Calculated properties

Compound; Symmetry; System; Theory; Result
lanthanum manganese ruthenium antimonide La3MnRu5Sb6; Cmm2, no. 35; pair in the close arrangement; optPBE-vdW; "electronic density of states near the Fermi level (within about 0.4 eV) 0.724 states/eV per atom; spin polarisation near the Fermi level -18.54 %; total spin magnetic moment of the cell 6.119 μ_B; max. atomic spin moment ms 3.004 μ_B"
ScAg8Zn4; C2/m; neutral Zn-on-Ag antisite (14-fold site), 26-atom cell; PBEsol; electronic density of states near the Fermi level (within about 0.4 eV) 0.432 states/eV per atom
Mg6Pd2Cu intermetallic; P-3m1, no. 164; Fe at the Cu position, 1 of 4 replaced; r2SCAN+rVV10; "electronic density of states near the Fermi level (within about 0.4 eV) 0.350 states/eV per atom; spin polarisation near the Fermi level -9.44 %; total spin magnetic moment of the cell 2.747 μ_B; max. atomic spin moment ms 2.960 μ_B"
zirconium titanium molybdenum nitride ZrTi2MoN2; P2/m, no. 10; -; OFR2; electronic density of states near the Fermi level (within about 0.4 eV) 0.499 states/eV per atom